First-principles data

r²SCAN on HSE06 geometries gives a Ge-for-Si substitution neighboring a C-for-O substitution (Ge_Si–C_O) in α-quartz SiO₂ in #154 (charge -1, spin 1/2, about C1 symmetry, nucleus: O with 1 Si at 1.60 Å and 1 Ge at 1.78 Å, 2.93 Å from the atom with the most spin) (remark: in a test radical the isotropic part was over 25% off the all-electron value) an isotropic ¹⁷O hyperfine coupling a of -3.12 MHz and an axial ¹⁷O hyperfine coupling b (A∥ = a + 2b) of -2.72 MHz.